Calculated properties

Compound; Symmetry; Case; Method; Remark; Result
IrO₂; #136; V_O–N complex, N adjacent to 3 Ir and 1 O, including the cost of creating the vacancy, NH₃ as N source with H₂ as by-product, elemental reservoir for the removed O; RPBE on rescaled r2SCAN geometries; not checked against measurements; "solution energy (without zero-point energy) 2.60 eV; solution energy (with zero-point energy from r2SCAN) 2.22 eV"
Ta₅N₆; #193; Si_N defect; PBEsol on r2SCAN geometries; not checked against measurements; solution energy (against bulk Si and N2) 4.46 eV
TaN; #189; Co_Ta defect, most favorable crystallographically distinct site; r2SCAN; "not checked against measurements; may not be converged with the cell's size"; solution energy (against bulk Co and bulk Ta) 2.99 eV